Simulation summary

Crystal & Space group & Case & observed & Theory & Remark & Calculated bandgap [eV] \\
\hline
AlGe$_2$SbTe$_5$ & P3m1 & - & - & HSE06 hybrid DFT & - & 0.3 \\
AsH$_6$Na$_3$O$_7$ & R3 & - & - & PBE0 & - & 6.4 \\
AuZn$_2$ & Fm-3m & - & - & DFT (PBEsol) & - & 0.0 \\
Al$_2$InP$_3$ & P3m1 & +2% [1-100] uniaxial strain, lateral dimensions fixed & - & GW (G₀W₀@PBE) & - & 1.9 \\
HfSe$_4$Zr & - & 2D form & - & HSE06@PBE & - & 1.3 \\
SiGe & Pmma & +1% biaxial strain in the (001) plane & Si0.5Ge0.5 (alloy, amorphous): optical gap = 1.43 eV (film, hydrogenated a-Si,Ge:H, about 50 at.% Ge, magnetron sputtered, Tauc plot) & HSE06@PBE & doubtful: the k-mesh, or the interpolation on it, may be too coarse & 0.8 \\
MgO & Fm-3m & - & band gap = 7.5 eV (rocksalt, approximate value) & PBE+U & - & 4.5 \\
AuCr$_3$Zn$_2$ & P-3m1 & - & - & DFT (PBEsol) & - & 0.0 \\